Computed values

* BaGd2O4 (Fd-3m): r²SCAN magnetization M 0.0 μ_B/atom
* chromium(IV) oxide (#62): r²SCAN magnetization M 0.7 μ_B/atom [measured: CrO2 (P42/mnm): saturation moment per atom 0.677 μB (extrapolated to 0 K)]
* Ba2Ni2Rh (R-3m): r2SCAN+rVV10 magnetization M 0.2 μ_B/atom
* Co2Se2BrCl (#25): r2SCAN+rVV10 magnetization M 0.0 μ_B/atom
* ludwigite-type Ni2FeO2(BO3): r2SCAN+U magnetization M 0.3 μ_B/atom
* Cr3CP (#63): r²SCAN magnetization M 0.0 μ_B/atom
* CuMnCrO4 (#74): r2SCAN+U magnetization M 0.9 μ_B/atom
* SrIn2NpCl8 (P2/m): r2SCAN+rVV10 magnetization M 0.3 μ_B/atom